monoclinic Ga2Cu2Se3S (C2, monoclinic) was studied in DFT (PBEsol) (remark: without LO-TO splitting), where its ω_max(Γ) equals 322 cm⁻¹.
rhombohedral Al3NiTi2 (R-3m, rhombohedral) was studied in PET-OMat-S (machine-learned potential) (remark: without LO-TO splitting), where its ω_max(Γ) equals 521 cm⁻¹.